We ran r2SCAN+rVV10 on the (101) surface of ZrIn3 [I4/mmm] and found that its workfunction is 4.3 eV. We ran r2SCAN+rVV10 on a (110)-oriented surface of tetragonal Y$_{2}$SbSe [#123] and found that its workfunction is 3.2 eV. We ran DFT-PBEsol on a (331)-oriented surface of Heusler ScAu$_{2}$In and found that its workfunction is 4.4 eV. When a (201)-oriented surface of tetragonal Sc$_{2}$Au$_{2}$Sn [#127] is calculated with DFT-r2SCAN, the workfunction is 3.7 eV. We ran DFT (LDA) on the (11-22) surface of AlB2-type TaB2 [P6/mmm] and found that its workfunction is 4.6 eV. Experiment gives TaB2 (P6/mmm) a work function of 4.09 eV (298 K). We ran r2SCAN+rVV10 on a (311)-oriented surface of cubic HfCu$_{2}$Zn [#225] and found that its workfunction is 4.3 eV.